Measurements on As2Se2S (amorphous) find an optical gap of 1.62 eV (298 K, photon energy where absorption coefficient is about 8 cm-1, optical transmission). Within hybrid DFT (HSE06), monoclinic As2Se2S (space group C2/m) is found to have a calculated band-gap energy of 1.11 eV.
Within DFT (r2SCAN), cubic Y12Co6Pb intermetallic (space group Im-3) is found to have a ΔE_f of -0.18 eV atom⁻¹.
Within DFT (r2SCAN), tetragonal Li2Mn2As2H (space group I4/mmm) is found to have a Mn NQCC (absolute value) of 27.7 MHz, a maximum manganese nuclear quadrupole resonance (NQR) frequency of 8.29 MHz, a zz component of the As electric-field-gradient tensor in its principal axis system of -5.95 ×10²¹ V/m², a quadrupole asymmetry parameter for arsenic of 0.00, an As NQCC (absolute value) of 44.7 MHz and a maximum arsenic nuclear quadrupole resonance (NQR) frequency of 22.4 MHz.
orthorhombic Ba6Sb2N (space group Cmce) was studied in r²SCAN+rVV10, where its average QTAIM atomic volume of Ba equals 35.8 Å^3, its average QTAIM atomic volume of Sb equals 57.9 Å^3 and its average QTAIM atomic volume of N equals 19.8 Å^3.
orthorhombic magnesium manganese nitride Mg2MnN3 (space group Cmc2_1) was studied in DFT (r2SCAN), where its ΔE_f equals -0.72 eV atom⁻¹.
Within DFT (r2SCAN), tetragonal Mn3Co4Al intermetallic (space group I4/mmm) is found to have a zz component of the Co electric-field-gradient tensor in its principal axis system of 0.80 ×10²¹ V/m², a quadrupole asymmetry parameter for cobalt of 0.97, a Co NQCC (absolute value) of 8.07 MHz, a maximum cobalt nuclear quadrupole resonance (NQR) frequency of 1.56 MHz and a zz component of the Al electric-field-gradient tensor in its principal axis system of 0.01 ×10²¹ V/m².
Within DFT (r2SCAN), cubic La12Ni6Ag intermetallic (space group Im-3) is found to have a La 5d electron count per atom (filled states) of 2.3, a mean energy of the filled lanthanum 5d states measured from the Fermi level of -1.57 eV, a La 4f electron count per atom (filled states) of 0.2, a mean energy of the filled lanthanum 4f states measured from the Fermi level of -1.44 eV, a Ni 3d electron count per atom (filled states) of 8.8 and a mean energy of the filled nickel 3d states measured from the Fermi level of -2.13 eV.
tetragonal YPd4In8 intermetallic (space group I4/mmm) was studied in DFT (r2SCAN), where its interband imaginary permittivity ε″ at 3 eV equals 14 and its interband imaginary permittivity ε″ at 5 eV equals 7.7.
Within DFT (r2SCAN), URu6P4 (space group P-6m2) is found to have a μ_0M of 0.14 T and a spin polarization ratio at the Fermi level of 35 %.
Within r²SCAN shifted to the HSE06 gap, monoclinic Ca3P2F (space group C2/c) is found to have a calculated absorption threshold measured from the band-gap energy of 0.29 eV, a lowest photon energy with direct absorption coefficient α_dir ≥ 10 μm⁻¹ of 3.08 eV, an absorption coefficient at 589 nm from direct transitions of 0.00 per μm and an ideal solar conversion efficiency of a 0.5 micron thick PV cell without phonon-assisted absorption of 14.6 %.
Within r²SCAN+rVV10, monoclinic potassium promethium dysprosium selenide K3Pm2DySe6 (space group C2/m) is found to have a ΔE_f of -2.05 eV atom⁻¹.
Within DFT (r2SCAN), monoclinic yttrium scandium hafnium arsenide Y2ScHfAs4 (space group P2/m) is found to have a distance between the nearest hafnium and arsenic atoms of 2.74 Å, a distance between the nearest scandium and arsenic atoms of 2.75 Å and a distance between the nearest yttrium and arsenic atoms of 2.87 Å.
orthorhombic erbium copper phosphide ErCuP2 (space group Pnma) was studied in DFT (r2SCAN), where its ħω_p (intraband, unscreened) equals 2.81 eV, its lowest principal unscreened plasma frequency equals 1.06 eV, its first (lowest) plasmon energy equals 18.10 eV, its solar absorptance at zero transmittance equals 55 %, its daylight transmittance of a 10 nm film equals 27 % and its hyperbolic bandwidth equals 0.30 eV.
orthorhombic C5H2AgN5 (space group Pna2_1) was studied in r²SCAN+rVV10, where its Ag 4d electron count per atom (filled states) equals 9.8, its occupied Ag 4d band center relative to the valence band maximum equals -2.19 eV, its C 2p electron count per atom (filled states) equals 2.2, its occupied C 2p band center relative to the valence band maximum equals -5.82 eV, its N 2p electron count per atom (filled states) equals 3.7 and its occupied N 2p band center relative to the valence band maximum equals -4.79 eV.
monoclinic beryllium phosphide BeP2 (space group P2_1/c) was studied in DFT (r2SCAN), where its average QTAIM atomic volume of Be equals 2.3 Å^3 and its average QTAIM atomic volume of P equals 23.2 Å^3.
Within DFT (r2SCAN), rhombohedral Li3Rh2Ga3 intermetallic (space group R3m) is found to have a volume per atom of 13.4 Å3/atom.